Computed values

[DFT-r2SCAN] Ti3Nb3C4 in P-3m1, at 10 GPa: lattice constant a = 3.055 Å, unit-cell edge length c = 15.11 Å, calculated density = 6.394 g/cc, average nearest-neighbor distance ⟨dNN⟩ = 2.113 Å, minimum distance from Ti to its nearest neighbors = 2.056 Å, longest Ti bond length in the first coordination shell = 2.177 Å
[SevenNet-l3i5 (machine-learned potential)] Hg₄TeO₇ in #216: V/N = 18 Å³ per atom
[DFT-PBE] RuPt2Ni in P4/mmm, -2.4% uniaxial strain along [110] (remark: without LO-TO splitting): highest phonon wavenumber at q = 0 (without LO–TO splitting) = 214 1/cm
[DFT-PBE] SnPbGe₂ in #25: V/N = 32 Å³ per atom
[LAK] HfWN₂ in #187, ε_biax = +3% in the (0001) plane: near-Fermi-level density of states (DOS, window half-width ≈ 0.2 eV) = 0.300 states/eV per atom, average Fermi velocity = 3.069 10⁵ m/s
[optB88-vdW] KNbCl₆ in #216: θD from elastic constants = 171.5 K
[DFT-HSE06] Ga₄P₃Sb in #38: calculated lowest direct band-gap energy E_dir = 0.867 eV
[DFT-PBEsol] MnFePtNi9 in Amm2, +2.4% biaxial strain in the (001) plane: longest Pt bond length in the first coordination shell = 2.572 Å, εzz (z normal to the (001) plane) = -1.562 %
[DFT-PBE] Cu₂HOI in #62, at 8 gigapascals: calculated band-gap energy = 0.6 eV
[rSCAN] SiSn in F-43m: V/N = 27 Å³ per atom
[DFT-PBEsol] Co₂HfSi₂ in #139, under uniaxial strain of +1.6% in the [001] direction: average transverse strain = -0.447 %
[DFT-PBE] Ce₂BiO₂ in #139: magnetic moment per atom = 0.2 μB per atom